Compound & Symmetry & Functional & Average volume per atom [Å³ per atom] \\
\hline
Cl4 Mo1 Sr1 & P4/mmm, #123 & rev-vdW-DF2 & 27.2 \\